Calculated properties

K2MnCr2S6 (C2/m, monoclinic)
functional: r²SCAN
formation energy: -1.17 eV per atom

InNpO4(OH)2 (P-1)
functional: r²SCAN
formation energy: -1.92 eV per atom

Sc2Co12As7 (P-6, hexagonal)
functional: r²SCAN
formation energy: -0.35 eV per atom

Mg7Au2Ga (P3m1)
functional: r²SCAN
formation energy: -0.33 eV per atom

Pb2ZrTiO6 (lead zirconate titanate 50/50) (R3, rhombohedral)
functional: r²SCAN
formation energy: -2.61 eV per atom

Ra2CdReO6 (Fm-3m)
functional: r²SCAN
formation energy: -2.27 eV per atom

NaLi2InCl6 (R3, rhombohedral)
functional: r²SCAN
formation energy: -1.80 eV per atom

YZnSn2 (P4/nmm, tetragonal)
functional: r²SCAN
formation energy: -0.48 eV per atom

YHf3 (P63/mmc, hexagonal)
functional: r²SCAN
formation energy: 0.12 eV per atom

C10H9Cl4N3Pt (P21/m, monoclinic)
functional: r2SCAN+rVV10
formation energy: -0.20 eV per atom

Hf6NiTe2 (P-62m, hexagonal)
functional: r²SCAN
formation energy: -0.50 eV per atom

MnIrCuGa (F-43m, cubic)
functional: r²SCAN
formation energy: -0.29 eV per atom